Calculated properties

Within r2SCAN+rVV10, MoSeS (P3̄m1, No. 164) is found to have a distance to the next valence band of 0.61 eV. Within r2SCAN+rVV10, C₁₀H₇N₃ (P1̄, No. 2) is found to have a distance to the next valence band of 0.04 eV. Within r2SCAN+rVV10, FrCuCl₆ (P1̄, No. 2) is found to have a distance to the next valence band of 0.40 eV. SrCa₂PbBr₈ (P2/m, No. 10) was studied in r2SCAN+rVV10, where its distance to the next valence band equals 0.48 eV. Ba₃NdInS₆ (R3̄c, No. 167) was studied in r2SCAN+rVV10, where its distance to the next valence band equals 0.00 eV. Within r2SCAN+rVV10, C₃H₆N₁₀O (P2₁/c, No. 14) is found to have a distance to the next valence band of 0.00 eV. Cs₇Cd₃Br₁₃ (I4/mcm, No. 140) was studied in r2SCAN+rVV10, where its distance to the next valence band equals 0.00 eV. Within r²SCAN, In(SeO4)F (C2/m) is found to have a distance to the next valence band of 0.01 eV. Al(OH)2I·2H2O (C2/c) was studied in r2SCAN+rVV10, where its distance to the next valence band equals 0.00 eV. Within r2SCAN+rVV10, Cs₂ZrBr₅Cl (I4mm, No. 107) is found to have a distance to the next valence band of 0.02 eV. Li₃AlBi₂ (Ibam, No. 72) was studied in r²SCAN, where its distance to the next valence band equals 0.20 eV. Within r2SCAN+rVV10, Ca₂YGaTe₅ (Cmc2₁, No. 36) is found to have a distance to the next valence band of 0.00 eV. C12H14Cl2 (P21/c) was studied in r2SCAN+rVV10, where its distance to the next valence band equals 0.00 eV. Within r2SCAN+rVV10, C15H10Cl2N2O2 (P-1) is found to have a distance to the next valence band of 0.00 eV. Cs₃TlCe₂Se₆ (C2/m, No. 12) was studied in r2SCAN+rVV10, where its distance to the next valence band equals 0.59 eV. C₉H₇ClF₃NO₄S (P1̄, No. 2) was studied in r2SCAN+rVV10, where its distance to the next valence band equals 0.16 eV. Within r²SCAN, IrBiP (P2₁/c, No. 14) is found to have a distance to the next valence band of 0.29 eV. Sr₂AgBiS₄ (P2/m, No. 10) was studied in r2SCAN+rVV10, where its distance to the next valence band equals 0.19 eV. ZnB₉N (R3̄m, No. 166) was studied in r²SCAN, where its distance to the next valence band equals 1.02 eV. LaAgPF (P4/nmm, No. 129) was studied in r²SCAN, where its distance to the next valence band equals 0.00 eV. MgZnO₂ (R3̄m, No. 166) was studied in r²SCAN, where its distance to the next valence band equals 0.00 eV. Ra₃Co₂H₁₂ (P3̄m1, No. 164) was studied in r²SCAN, where its distance to the next valence band equals 0.00 eV. Within r²SCAN, BaLa₂PtO₅ (P4/mbm, No. 127) is found to have a distance to the next valence band of 0.03 eV. Rb2KBi2Cl9 (P321) was studied in r2SCAN+rVV10, where its distance to the next valence band equals 0.83 eV. Within r2SCAN+rVV10, C9H13CuN4S4 (P-1) is found to have a distance to the next valence band of 0.06 eV. Within r2SCAN+rVV10, BaBiTe₂F (P4/nmm, No. 129) is found to have a distance to the next valence band of 0.00 eV. Within r2SCAN+rVV10, TlInGa₂Br₈ (I4̄m2, No. 119) is found to have a distance to the next valence band of 0.67 eV. Within r²SCAN, Na2ZnSiO4 (Pna21) is found to have a distance to the next valence band of 0.00 eV. dimorphite (As₄S₃) (Pnma, No. 62) was studied in r2SCAN+rVV10, where its distance to the next valence band equals 0.00 eV. Within r2SCAN+rVV10, Tl₂PdBrCl₃ (Amm2, No. 38) is found to have a distance to the next valence band of 0.58 eV. Within r²SCAN, TlY(CO3)2 (C2/c) is found to have a distance to the next valence band of 0.28 eV. NaLiTe (Pnma, No. 62) was studied in r2SCAN+rVV10, where its distance to the next valence band equals 0.03 eV.